First-principles data

MgMo2Si2 [P4/mbm], (100) surface, 6.6 Å film; HSE06; calculated VBM–CBM gap: 0.00 eV
ZnRhSr [Pnma, orthorhombic]; HSE06; calculated VBM–CBM gap: 0.00 eV
rutile germanium dioxide; PBEsol; calculated VBM–CBM gap: 1.57 eV; vs lab value: band gap = 4.68 eV (rutile)
RuZr5 (1 0 0) [C2/m, monoclinic], 5.1 Å film; TM; calculated VBM–CBM gap: 0.00 eV